Simulation summary

second transition state in the aqueous cleavage of the Si-O bond of Si(CH3)3-OSiH3 (a cluster model of a low-k organosilicate) by acetic acid, 3 further explicit waters, etchant at 1 mol/L, associative path; at this point: Si-O breaks and H transfer; B3LYP-D4/C-PCM; Si-O distance (bond to the leaving group) 1.969 Å; magnitude of the imaginary frequency 208 cm-1
the second transition state in the aqueous cleavage of the Si-O bond of Si(OH)3-OSiF3 (a cluster model of SiO2) by water (helped by H3PO4), 3 further explicit waters, etchant at 1 mol/L, associative path; at this point: H transfer; B3LYP-D4/C-PCM; Si-O distance (bond to the leaving group) 1.780 Å; magnitude of the imaginary frequency 311 cm-1
the third intermediate in the aqueous cleavage of the Si-O bond of SiF3-OSiH3 (a cluster model of SiO2) by OH⁻ with N(CH3)4⁺, 3 further explicit waters, etchant at 1 mol/L, its parts already together, associative path; at this point: adduct; B3LYP-D4/C-PCM; Si-O distance (bond to the leaving group) 2.004 Å
first transition state in the aqueous cleavage of the Si-O bond of Si(OH)F2-OSi(OH)3 (a cluster model of SiO2) by HF2⁻ with NH4⁺, 3 further explicit waters, etchant at 1 mol/L, its parts already together, associative path; at this point: Si-F forms; B3LYP-D4/C-PCM; Si-O distance (bond to the leaving group) 1.606 Å; magnitude of the imaginary frequency 207 cm-1; Si-F distance (forming bond) 2.245 Å; angle between the forming bond and the bond to the leaving group 84 degrees